According to r2SCAN, an O vacancy with 2 N in place of 2 O beside it near the interface of amorphous HfO2 on amorphous In2O3 (1.0 Å into the amorphous HfO2 from interface 1) (remark: one site in one model; one charge is only metastable; involves a charge at which two N have bonded as N2 or its anion; the defect moves or rebonds away from this site; includes a wider rearrangement of the stack; an unsure charge correction; its depth differs with its charge; the same calculation in HSE06 missed its lab check) has an E(+5/+2) − E_V, with E_V of amorphous In₂O₃ of 1.80 eV.